Relaxed structures from a DFT study of Cl on S's site at the Zn core of the 30° Shockley partial in ZnS (F-43m)

They can include metastable forms and reference structures, such as a clean host or a free molecule. Learned potentials proposed many of the starting structures, and made any amorphous part.

The defect in the dipole's cell (ClS287Zn288, charge -1), relaxed in r2SCAN:
576
Lattice="20.4859 -18.6917 0.9476 19.2474 18.6917 -1.1336 0 0 15.2456" pbc="T T T"
Zn 12.67 9.663 -0.459
Zn 25.904 9.76 -0.524
S 12.698 12.02 -0.45
S 25.896 12.072 -0.483
S 21.555 5.832 -0.372
Zn 17.11 6.574 -0.37
Zn 23.742 6.626 -0.436
S 17.101 8.918 -0.4
S 23.715 8.951 -0.443
Zn 19.303 9.704 -0.396
S 19.316 12.041 -0.372
Zn 14.914 12.789 -0.38
Zn 21.521 12.84 -0.4
S 21.553 15.171 -0.332
Zn 17.186 15.928 -0.287
Zn 19.609 0.386 -0.107
Zn 12.992 0.324 -0.028
Zn 17.561 -2.728 0.086
Zn 24.209 -2.725 0.088
S 15.392 -3.519 0.166
S 28.75 -3.44 0.192
Zn 28.737 -5.817 0.295
S 13.267 -6.655 0.361
Zn 11.036 -2.735 0.39
Zn 8.857 -5.842 0.559
S 35.447 -3.555 0.645
S 8.84 -3.545 0.643
Zn 30.976 -2.788 0.554
Zn 4.519 -2.71 0.748
S 37.81 -0.423 0.785
S 4.586 -0.377 0.854
S 31.19 -0.413 0.87
Zn 2.427 0.409 0.923
Zn 35.658 0.384 0.861
Zn 9.139 0.303 0.965
S 35.762 2.713 1.011
Zn 4.837 3.515 1.098
S 9.326 2.672 1.221
Zn 31.46 3.614 1.155
S 31.445 5.906 1.2
Zn 29.241 0.642 1.257
Zn 7.124 6.592 1.252
S 29.255 2.88 1.358
S 11.562 5.757 1.411
Zn 27.019 6.689 1.362
S 27.01 8.995 1.376
Zn 24.813 12.866 1.433
Zn 11.575 3.368 1.461
Zn 24.89 3.537 1.53
S 18.241 5.82 1.542
S 24.849 5.857 1.474
Zn 13.768 6.536 1.491
Zn 20.434 6.603 1.53
S 13.779 8.895 1.454
S 20.413 8.936 1.509
Zn 15.986 9.674 1.505
Zn 22.61 9.732 1.467
S 16.011 12.021 1.525
S 22.611 12.059 1.498
Zn 18.222 12.809 1.54
S 16.117 2.704 1.599
S 22.732 2.721 1.62
Zn 18.302 3.483 1.62
S 18.267 15.148 1.611
Zn 20.48 15.955 1.586
S 20.731 -0.398 1.811
S 27.32 -0.386 1.768
Zn 16.31 0.37 1.808
Zn 22.899 0.395 1.776
S 14.164 -0.415 1.882
S 23.086 -15.945 2.034
S 18.691 -3.506 1.999
S 25.361 -3.485 2.021
Zn 20.874 -2.727 1.973
Zn 18.719 -15.172 2.077
S 18.771 -12.841 2.139
S 25.377 -12.829 2.119
Zn 20.977 -12.051 2.108
S 20.992 -9.716 2.122
Zn 23.198 -8.94 2.125
S 16.559 -6.618 2.149
S 23.19 -6.598 2.085
Zn 18.747 -5.833 2.087
Zn 25.395 -5.834 2.119
Zn 14.26 -2.733 2.067
Zn 27.571 -2.736 2.064
Zn 14.409 -12.04 2.227
S 27.624 -9.737 2.188
Zn 16.586 -8.937 2.172
S 29.85 -6.612 2.22
S 14.394 -9.731 2.258
Zn 29.838 -8.983 2.277
Zn 12.159 -5.873 2.274
S 12.125 -3.586 2.26
Zn 9.97 -8.939 2.4
S 9.954 -6.635 2.448
Zn 32.073 -5.889 2.393
S 32.115 -3.528 2.457
S 5.581 -3.508 2.64
Zn 34.352 -2.773 2.551
Zn 7.797 -2.698 2.569
S 34.487 -0.425 2.725
Zn 38.9 0.392 2.7
S 1.333 -0.397 2.825
S 7.836 -0.391 2.752
Zn 5.708 0.404 2.765
Zn 32.347 0.424 2.807
Zn 34.696 3.52 2.925
S 5.932 2.745 3.004
S 32.486 2.735 3.034
Zn 8.204 3.433 3.112
Zn 30.341 6.674 3.124
S 8.222 5.805 3.165
S 10.456 8.914 3.248
Zn 28.116 3.629 3.275
S 28.136 5.922 3.256
Zn 10.448 6.541 3.3
Zn 12.668 9.671 3.349
Zn 25.902 9.765 3.29
S 25.896 12.075 3.329
S 12.765 2.664 3.409
S 25.998 2.746 3.446
S 14.912 5.797 3.408
S 21.549 5.834 3.44
Zn 17.111 6.572 3.444
Zn 23.732 6.634 3.38
S 17.102 8.916 3.413
S 23.711 8.957 3.369
Zn 19.305 9.702 3.418
S 12.693 12.029 3.353
S 19.318 12.038 3.442
Zn 14.91 12.794 3.428
Zn 21.523 12.838 3.413
S 19.434 2.714 3.539
Zn 14.955 3.446 3.486
Zn 21.609 3.505 3.515
S 21.555 15.169 3.482
Zn 17.18 15.933 3.521
Zn 26.151 0.437 3.641
S 10.932 -0.544 3.699
S 17.437 -0.404 3.727
S 24.013 -0.4 3.7
Zn 19.599 0.385 3.697
Zn 12.993 0.323 3.785
Zn 22.004 -15.168 3.946
S 22.007 -3.501 3.892
Zn 17.559 -2.73 3.896
Zn 24.202 -2.733 3.909
S 19.789 -15.965 3.977
S 22.067 -12.83 4.01
Zn 24.284 -12.056 4.025
S 24.306 -9.71 4.034
Zn 19.883 -8.942 4.029
S 19.865 -6.611 3.996
S 26.526 -6.594 4.038
Zn 22.061 -5.836 3.984
S 15.39 -3.52 3.977
S 28.751 -3.448 4.013
S 15.48 -12.851 4.122
Zn 17.681 -12.055 4.052
S 17.685 -9.729 4.073
Zn 26.522 -8.952 4.086
Zn 15.439 -5.836 4.057
Zn 28.738 -5.826 4.11
Zn 13.285 -8.959 4.174
S 13.265 -6.656 4.172
Zn 11.036 -2.735 4.202
S 11.078 -9.714 4.295
Zn 8.857 -5.842 4.371
Zn 30.986 -2.775 4.363
S 35.444 -3.551 4.451
S 8.84 -3.545 4.455
Zn 4.52 -2.711 4.561
S 37.776 -0.417 4.585
Zn 35.606 0.38 4.645
S 4.59 -0.378 4.668
S 31.171 -0.409 4.662
Zn 2.432 0.408 4.739
Zn 9.139 0.303 4.778
S 35.748 2.708 4.819
Zn 4.839 3.514 4.911
S 9.327 2.672 5.033
Zn 31.458 3.588 4.964
S 31.442 5.888 5.013
Zn 7.124 6.59 5.063
Zn 29.24 0.627 5.174
S 29.246 2.87 5.164
S 11.562 5.757 5.223
Zn 27.018 6.684 5.174
S 27.009 8.991 5.184
Zn 24.814 12.865 5.248
Zn 11.575 3.368 5.273
S 24.845 5.858 5.281
Zn 13.768 6.537 5.302
Zn 20.436 6.6 5.349
S 13.779 8.896 5.261
S 20.414 8.934 5.323
Zn 15.986 9.676 5.315
Zn 22.61 9.73 5.285
S 16.01 12.023 5.333
S 22.612 12.057 5.312
S 16.12 2.703 5.413
S 22.722 2.719 5.425
Zn 18.305 3.48 5.438
Zn 24.88 3.539 5.352
S 18.242 5.818 5.357
Zn 18.22 12.811 5.35
S 18.265 15.15 5.419
Zn 20.479 15.956 5.396
S 20.708 -0.404 5.615
S 27.294 -0.396 5.562
Zn 16.313 0.368 5.623
Zn 22.869 0.393 5.582
S 14.167 -0.416 5.695
S 23.088 -15.947 5.848
S 18.683 -3.511 5.809
S 25.353 -3.49 5.836
Zn 20.866 -2.732 5.785
Zn 18.706 -15.176 5.888
S 18.765 -12.846 5.95
S 25.377 -12.831 5.931
Zn 20.972 -12.055 5.919
S 20.988 -9.72 5.934
Zn 23.195 -8.944 5.937
S 23.186 -6.603 5.897
Zn 18.742 -5.837 5.899
Zn 25.391 -5.838 5.933
Zn 14.26 -2.734 5.879
Zn 27.564 -2.742 5.883
Zn 14.401 -12.049 6.04
S 27.624 -9.74 6
Zn 16.581 -8.943 5.983
S 16.555 -6.623 5.96
S 29.85 -6.618 6.033
S 14.39 -9.739 6.07
Zn 29.838 -8.986 6.088
Zn 12.158 -5.874 6.087
S 12.125 -3.587 6.072
Zn 9.968 -8.94 6.217
Zn 32.071 -5.885 6.199
S 9.954 -6.636 6.261
S 32.112 -3.53 6.268
Zn 34.345 -2.77 6.358
Zn 7.797 -2.698 6.381
S 5.581 -3.509 6.453
S 34.481 -0.427 6.529
Zn 38.882 0.389 6.498
S 1.32 -0.396 6.633
S 7.838 -0.392 6.564
Zn 5.71 0.404 6.578
Zn 32.328 0.407 6.611
Zn 34.676 3.512 6.735
S 5.933 2.744 6.817
S 32.476 2.726 6.85
Zn 8.204 3.433 6.924
Zn 30.337 6.66 6.941
S 8.222 5.805 6.977
Zn 28.118 3.618 7.107
S 28.13 5.92 7.06
Zn 10.448 6.541 7.112
S 10.455 8.914 7.061
Zn 25.904 9.758 7.103
S 25.896 12.069 7.141
S 12.765 2.664 7.22
S 25.986 2.743 7.243
S 14.911 5.798 7.219
Zn 23.742 6.624 7.202
S 17.101 8.917 7.224
S 23.714 8.949 7.183
Zn 12.669 9.666 7.158
Zn 19.304 9.703 7.23
S 12.697 12.023 7.156
Zn 14.912 12.795 7.237
Zn 21.521 12.839 7.225
Zn 14.955 3.447 7.298
Zn 21.624 3.497 7.339
S 21.555 5.828 7.255
Zn 17.111 6.573 7.256
S 19.316 12.04 7.253
S 21.553 15.17 7.292
Zn 17.18 15.932 7.33
Zn 26.116 0.429 7.432
S 19.443 2.712 7.356
S 10.934 -0.545 7.511
S 17.443 -0.404 7.543
S 23.969 -0.405 7.492
Zn 19.608 0.382 7.52
Zn 12.994 0.323 7.597
S 21.997 -3.508 7.702
Zn 17.558 -2.731 7.709
Zn 24.191 -2.73 7.723
S 19.782 -15.967 7.785
Zn 21.998 -15.171 7.756
S 22.064 -12.833 7.821
Zn 24.281 -12.059 7.836
S 24.304 -9.714 7.845
Zn 19.879 -8.947 7.84
S 19.859 -6.616 7.807
S 26.526 -6.6 7.848
Zn 22.055 -5.841 7.795
S 15.39 -3.522 7.789
S 28.754 -3.455 7.819
S 15.477 -12.857 7.933
Zn 17.675 -12.06 7.862
S 17.681 -9.733 7.884
Zn 26.52 -8.956 7.896
Zn 15.438 -5.839 7.87
Zn 28.736 -5.822 7.919
Zn 13.283 -8.964 7.986
S 13.264 -6.66 7.984
Zn 11.036 -2.736 8.014
S 11.078 -9.722 8.106
Zn 8.857 -5.843 8.184
Zn 30.984 -2.724 8.159
S 35.444 -3.55 8.258
S 8.84 -3.546 8.267
Zn 4.519 -2.711 8.372
S 31.118 -0.397 8.434
S 37.776 -0.418 8.394
Zn 35.605 0.374 8.443
S 4.585 -0.377 8.478
Zn 2.425 0.407 8.546
Zn 9.141 0.303 8.59
S 35.743 2.704 8.627
Zn 4.837 3.514 8.722
S 9.327 2.672 8.845
Zn 31.386 3.565 8.771
S 31.442 5.876 8.825
S 29.217 2.83 8.945
Zn 7.124 6.59 8.875
S 11.562 5.757 9.034
Zn 27.029 6.673 8.988
S 27.011 8.984 8.997
Zn 11.575 3.368 9.084
S 24.857 5.84 9.099
Zn 13.767 6.538 9.113
S 13.778 8.898 9.073
S 20.414 8.934 9.133
Zn 15.985 9.677 9.126
Zn 22.611 9.729 9.094
S 16.008 12.025 9.145
S 22.611 12.057 9.122
Zn 24.814 12.864 9.057
S 16.121 2.703 9.224
S 22.746 2.714 9.248
Zn 18.307 3.48 9.249
Zn 24.921 3.512 9.185
S 18.243 5.818 9.167
Zn 20.437 6.6 9.159
Zn 18.219 12.812 9.162
S 18.262 15.152 9.23
Zn 20.477 15.957 9.207
S 27.197 -0.416 9.288
S 20.728 -0.402 9.438
Zn 16.314 0.369 9.435
Zn 22.902 0.386 9.414
S 14.168 -0.416 9.506
S 18.685 -3.511 9.622
S 25.336 -3.512 9.644
Zn 20.869 -2.731 9.598
Zn 27.527 -2.695 9.641
S 23.086 -15.947 9.657
Zn 18.699 -15.18 9.697
S 25.376 -12.831 9.742
Zn 20.968 -12.059 9.729
S 20.985 -9.724 9.745
Zn 23.19 -8.95 9.747
S 23.178 -6.612 9.707
Zn 18.742 -5.837 9.711
Zn 25.382 -5.848 9.739
Zn 14.261 -2.734 9.691
Zn 29.294 0.567 9.67
S 18.762 -12.849 9.76
Zn 14.394 -12.056 9.849
S 27.623 -9.74 9.812
Zn 16.58 -8.945 9.795
S 16.555 -6.624 9.772
S 29.848 -6.613 9.846
S 14.39 -9.743 9.881
Zn 29.837 -8.983 9.9
Zn 12.158 -5.875 9.898
S 12.125 -3.588 9.883
Zn 9.969 -8.943 10.026
Zn 32.078 -5.904 9.999
S 9.954 -6.639 10.072
S 32.13 -3.54 10.052
Zn 34.363 -2.766 10.169
Zn 7.796 -2.698 10.192
Zn 32.338 0.422 10.24
S 5.58 -3.51 10.264
S 34.486 -0.424 10.343
Zn 38.882 0.39 10.307
S 1.32 -0.395 10.443
S 7.836 -0.391 10.375
Zn 5.708 0.404 10.388
Zn 34.664 3.506 10.538
S 5.932 2.744 10.628
S 32.463 2.703 10.655
Zn 8.204 3.433 10.735
Zn 30.34 6.664 10.742
S 8.221 5.805 10.789
Zn 28.197 3.61 10.899
S 28.139 5.92 10.883
Zn 10.447 6.541 10.923
S 10.455 8.914 10.872
Zn 25.906 9.757 10.911
S 12.765 2.664 11.031
S 14.911 5.799 11.03
Zn 23.745 6.623 11.005
S 17.101 8.918 11.035
S 23.715 8.948 10.993
Zn 12.669 9.668 10.971
Zn 19.304 9.703 11.04
S 12.692 12.027 10.973
S 25.897 12.07 10.951
Zn 21.521 12.839 11.035
S 26.047 2.714 11.074
Zn 14.955 3.448 11.108
Zn 21.626 3.497 11.143
S 21.557 5.829 11.064
Zn 17.111 6.574 11.066
S 19.315 12.04 11.063
Zn 14.91 12.794 11.05
S 21.553 15.171 11.103
Zn 17.182 15.936 11.143
S 19.445 2.713 11.166
S 10.932 -0.544 11.321
S 24.019 -0.401 11.337
Zn 19.611 0.383 11.33
Zn 26.203 0.364 11.256
S 17.445 -0.403 11.355
Zn 12.993 0.323 11.408
S 22.003 -3.505 11.515
Zn 17.56 -2.729 11.521
Zn 24.198 -2.728 11.53
S 19.782 -15.966 11.593
Zn 21.998 -15.17 11.566
S 22.064 -12.832 11.631
Zn 24.282 -12.058 11.647
S 19.862 -6.615 11.619
Zn 22.058 -5.838 11.607
S 15.391 -3.52 11.6
S 28.738 -3.43 11.622
S 15.475 -12.862 11.742
Zn 17.674 -12.062 11.672
S 17.682 -9.734 11.695
S 24.304 -9.712 11.657
Zn 26.521 -8.954 11.708
Zn 19.88 -8.946 11.651
S 26.522 -6.597 11.659
Zn 15.44 -5.837 11.68
Zn 28.725 -5.816 11.727
Zn 13.285 -8.962 11.795
S 13.266 -6.657 11.795
Zn 11.036 -2.736 11.825
S 11.081 -9.719 11.917
Zn 8.857 -5.843 11.994
Zn 30.989 -3.001 11.97
Zn 29.214 0.656 11.995
S 8.84 -3.546 12.077
S 35.444 -3.549 12.074
Zn 4.518 -2.711 12.182
S 37.776 -0.414 12.205
S 4.585 -0.377 12.288
Zn 35.607 0.391 12.253
Zn 9.14 0.303 12.4
Zn 2.426 0.408 12.356
S 35.746 2.716 12.435
Cl 31.509 -0.515 12.45
Zn 4.837 3.514 12.533
Zn 31.416 3.578 12.569
S 31.454 5.886 12.631
S 9.326 2.672 12.656
Zn 7.124 6.591 12.686
S 29.26 2.855 12.839
S 11.562 5.758 12.845
Zn 27.027 6.679 12.791
S 27.011 8.989 12.808
Zn 11.575 3.368 12.895
S 24.857 5.844 12.906
Zn 13.767 6.538 12.924
S 13.778 8.898 12.885
S 20.414 8.935 12.943
Zn 15.985 9.676 12.937
Zn 22.612 9.73 12.902
S 22.611 12.057 12.933
Zn 24.814 12.865 12.867
S 16.12 2.704 13.034
Zn 24.922 3.515 12.952
S 18.243 5.819 12.977
Zn 20.437 6.601 12.966
S 16.009 12.024 12.956
Zn 18.22 12.812 12.972
S 18.263 15.152 13.041
Zn 20.478 15.957 13.018
S 22.748 2.719 13.055
Zn 18.306 3.481 13.057
S 27.41 -0.344 13.218
Zn 16.314 0.37 13.245
Zn 22.901 0.392 13.219
S 14.168 -0.415 13.317
S 20.731 -0.399 13.25
S 18.689 -3.507 13.434
Zn 20.873 -2.728 13.408
S 23.086 -15.946 13.468
Zn 18.706 -15.175 13.505
Zn 20.973 -12.053 13.54
S 23.191 -6.598 13.519
Zn 18.745 -5.834 13.522
S 25.368 -3.481 13.452
Zn 14.261 -2.733 13.502
Zn 27.562 -2.656 13.487
S 18.767 -12.844 13.571
S 25.377 -12.83 13.554
S 20.991 -9.717 13.556
S 27.623 -9.739 13.623
Zn 16.585 -8.94 13.605
Zn 23.197 -8.939 13.558
S 16.558 -6.62 13.584
Zn 25.396 -5.825 13.552
Zn 14.406 -12.047 13.657
S 14.395 -9.736 13.692
Zn 29.836 -8.984 13.71
S 29.847 -6.612 13.652
Zn 12.159 -5.873 13.708
S 12.126 -3.586 13.694
Zn 9.97 -8.94 13.834
Zn 32.079 -5.92 13.835
S 9.955 -6.636 13.883
S 32.122 -3.554 13.907
Zn 34.362 -2.778 13.987
Zn 7.796 -2.698 14.003
S 5.58 -3.509 14.074
Zn 38.886 0.392 14.118
S 7.835 -0.391 14.185
S 34.563 -0.433 14.189
Zn 5.707 0.404 14.199
S 1.323 -0.394 14.254
Zn 32.505 0.5 14.442
S 5.932 2.745 14.439
Zn 34.719 3.539 14.359
S 32.505 2.78 14.477
Zn 8.204 3.433 14.547
Zn 30.342 6.669 14.543
S 8.221 5.806 14.6
Zn 28.132 3.638 14.688
S 28.136 5.935 14.698
Zn 10.447 6.541 14.734
S 10.455 8.915 14.682
S 12.764 2.665 14.842
S 14.91 5.799 14.841
S 26.012 2.748 14.889
Zn 14.953 3.448 14.918
Zn 21.622 3.502 14.946
Zn 26.183 0.427 15.029
S 19.443 2.715 14.974
S 10.931 -0.544 15.131
S 24.031 -0.394 15.14
S 17.444 -0.402 15.165
S 22.013 -3.497 15.326
S 19.783 -15.964 15.405
Zn 22 -15.168 15.377
S 22.066 -12.829 15.443
S 19.868 -6.607 15.43
Zn 22.064 -5.832 15.417
Zn 24.283 -12.055 15.458
Zn 17.69 -12.047 15.485
S 17.689 -9.723 15.507
S 24.306 -9.709 15.468
Zn 19.887 -8.938 15.463
Zn 26.522 -8.95 15.52
S 26.528 -6.591 15.47
Zn 15.441 -5.835 15.491
S 15.49 -12.838 15.557
Zn 13.286 -8.959 15.605
S 11.081 -9.715 15.727
